First-principles data

AcRh3Sn2 [P6/mmm] | r2SCAN | N(E_F) 0.34 per eV per atom
Zr2CuAu3Al2 [P3m1] | r2SCAN | N(E_F) 0.50 per eV per atom
Ag3Au5 [Pmm2] | r2SCAN | N(E_F) 0.28 per eV per atom
Hf2TaAl [P4/mmm] | r2SCAN | N(E_F) 0.92 per eV per atom
VPd14Al [P4/mmm] | r2SCAN | N(E_F) 1.08 per eV per atom
Y5Cu2Sb [I4/mcm] | r2SCAN | N(E_F) 0.88 per eV per atom
Hf3Ga3Al [Cmcm] | r2SCAN | N(E_F) 0.45 per eV per atom
Sc4Ir2Cu [R-3m] | r2SCAN | N(E_F) 0.62 per eV per atom